{"compound": "second intermediate in the aqueous cleavage of the Al-N bond of Al(OH)2(H2O)-NHAl(OH)2(H2O) (a cluster model of AlN) by two HF", "system": "3 further explicit waters, etchant at 1 mol/L, its parts already together, a path on which the metal first binds the new group; at this point: with the bond whole and a new group other than water on the metal", "method": "ωB97M-V/SMD//B3LYP-D4", "Al-N Wiberg bond order (bond to the leaving group)": 0.39, "intrinsic atomic orbital charge on the central Al [e]": 1.49, "intrinsic atomic orbital charge on the leaving N [e]": -1.05}